Simulation summary

compound & symmetry & case & functional & work function φ [eV] \\
\hline
(310) Pt3Ni3Co2Fe surface & #44 & - & r2SCAN & 5.1 \\
(110) La2Ba3Te10 surface & #139 & - & r2SCAN+rVV10 & 4.3 \\
PdScTe & Pnma & (111) surface & r2SCAN & 4.0 \\
ScW2C3 & P63/mmc & (10-10) surface & PBEsol & 4.2 \\
(110) Pb3Sc surface & #221 & - & r2SCAN & 3.7 \\
(112) PtWP surface & #62 & - & PBEsol & 5.0 \\
(11-2) InLaSb2 surface & #11 & - & r2SCAN+rVV10 & 3.9 \\
(116) Cu2ThSi2 surface & #139 & - & r2SCAN & 3.9 \\